## clean (110) facet of W, HfCl4 adsorbed on a full inhibitor layer of benzenethiol (bound by PhSH → C6H5* + S* + ½ H2; 2.0 per nm²), less one molecule per cell,, 1.48 nm² surface unit cell, gas-phase pressure of 10 Pa
transition-state theory on rev-vdW-DF2//r²SCAN+rVV10 results
remark: not checked against measurements; with estimated vibrations
log10 of the equilibrium fractional coverage by the intact molecule, ignoring reactions (250 °C): 0.0

## clean (0001) facet of Ru, (cyclopentadienyl)tris(dimethylamido)hafnium adsorbed on a full inhibitor layer of hexafluoroacetylacetone (enol) (bound by Hhfac → C5HO2F6* + ½ H2; 2.5 per nm²), 1.57 nm² surface unit cell, gas-phase pressure of 10 Pa
transition-state theory on optB88-vdW//r²SCAN+rVV10 results
remark: not checked against measurements; with estimated vibrations
log10 of the equilibrium fractional coverage by the intact molecule, ignoring reactions (250 °C): -6.0

## amorphous SiO₂ with 4.1 OH per 100 Å² of surface, HfCl4 adsorbed on a full inhibitor layer of butyl(dimethylamino)dimethylsilane (bound by SiMe2(nBu)(NMe2) + H* → SiC6H15* + C2H7N; 2.1 per nm²), less one molecule per cell,, 1.45 nm² surface unit cell, gas-phase pressure of 10 Pa
transition-state theory on HSE06-D3(BJ)//r²SCAN+rVV10 results
remark: not checked against measurements; one patch of a glass that a learned potential made; the slab has a lower form; with estimated vibrations
log10 of the equilibrium fractional coverage by the intact molecule, ignoring reactions (250 °C): -3.4

## amorphous HfO₂ with 6.7 OH per 100 Å² of surface, bis(ethylcyclopentadienyl)ruthenium adsorbed on a full inhibitor layer of trimethoxy(propyl)silane (bound by Si(nPr)(OMe)3 + H* → SiC5H13O2* + CH4O; 2.5 per nm²), 1.19 nm² surface unit cell, gas-phase pressure of 10 Pa
transition-state theory on ωB97M-V//r²SCAN+rVV10 results
remark: not checked against measurements; one patch of a glass that a learned potential made; with estimated vibrations
log10 of the equilibrium fractional coverage by the intact molecule, ignoring reactions (250 °C): -6.7

## N-bound MoCl₄ fragment from the reaction of MoCl₅ with surface N-H (byproduct HCl) on amorphous Si₃N₄ having 4.3 NH₂ and 4.3 NH per nm², H2 adsorbed, 1.16 nm² surface unit cell, gas-phase pressure of 10 Pa
transition-state theory on rev-vdW-DF2//r²SCAN+rVV10 results
remark: not checked against measurements; one patch of a glass that a learned potential made; the precursor's own reaction is doubtful; the slab has a lower form
log10 of the equilibrium fractional coverage by the intact molecule, ignoring reactions (250 °C): -7.5

## clean (100) surface of TiN, tetrakis(dimethylamido)hafnium adsorbed on a full inhibitor layer of pyridine (bound by pyridine → C5H4N* + ½ H2; 4.5 per nm²), less one molecule per cell,, 1.78 nm² surface unit cell, gas-phase pressure of 10 Pa
transition-state theory on rev-vdW-DF2//r²SCAN+rVV10 results
remark: not checked against measurements; its electronic state is in doubt; with estimated vibrations
log10 of the equilibrium fractional coverage by the intact molecule, ignoring reactions (250 °C): -10.4

## amorphous Si₂N₂O surface terminated with 1.7 NH₂, 3.4 OH and 3.4 NH groups per nm², Ge2H6 adsorbed, 1.18 nm² surface unit cell, gas-phase pressure of 10 Pa
transition-state theory on optB88-vdW//r²SCAN+rVV10 results
remark: not checked against measurements; one patch of a glass that a learned potential made; the slab has a lower form
log10 of the equilibrium fractional coverage by the intact molecule, ignoring reactions (250 °C): -7.2

## hydroxylated monoclinic ZrO2(-111), with 4.5 bridging OH per nm², bis(ethylcyclopentadienyl)ruthenium adsorbed on a full inhibitor layer of acetic acid (bound by AcOH + OH* → C2H3O2* + H2O; 4.5 per nm²), 1.33 nm² cell, gas at 10 Pa
transition-state theory on ωB97M-V//r²SCAN+rVV10 results
remark: not checked against measurements; with estimated vibrations
log10 of the equilibrium fractional coverage by the intact molecule, ignoring reactions (250 °C): -4.5

## bare Mo(110), MoO2Cl2 adsorbed on a full inhibitor layer of aniline (bound by aniline → C6H6N* + ½ H2; 2.6 per nm²), less one molecule per cell,, 1.54 nm² cell, gas at 10 Pa
transition-state theory on optB88-vdW//r²SCAN+rVV10 results
remark: not checked against measurements; with estimated vibrations
log10 of the equilibrium fractional coverage by the intact molecule, ignoring reactions (400 °C): 0.0

## model native oxide of Cu: Cu₂O(100), bridging OH coverage 5.6 per nm², butanal adsorbed, 1.43 nm² surface unit cell, gas-phase pressure of 10 Pa
transition-state theory on optB88-vdW//r²SCAN+rVV10 results
remark: not checked against measurements
log10 of the equilibrium fractional coverage by the intact molecule, ignoring reactions (250 °C): -6.1

## amorphous TiO₂ with 4.1 OH per 100 Å² of surface, HfCl4 adsorbed on a full inhibitor layer of pyridine (bound by pyridine + H* → C5H6N*; 1.4 per nm²), 1.46 nm² surface unit cell, gas-phase pressure of 10 Pa
transition-state theory on HSE06-D3(BJ)//r²SCAN+rVV10 results
remark: not checked against measurements; one patch of a glass that a learned potential made; the reference layer relaxed to a lower form; with estimated vibrations
log10 of the equilibrium fractional coverage by the intact molecule, ignoring reactions (250 °C): 0.0

## amorphous Al2O3 with 7.2 OH per nm², Mo(CO)6 adsorbed on a full inhibitor layer of ethanethiol (bound by EtSH + OH* → C2H5S* + H2O; 4.5 per nm²), 1.11 nm² cell, gas at 10 Pa
transition-state theory on ωB97M-V//r²SCAN+rVV10 results
remark: not checked against measurements; one patch of a glass that a learned potential made; the slab has a lower form; with estimated vibrations
log10 of the equilibrium fractional coverage by the intact molecule, ignoring reactions (250 °C): -8.0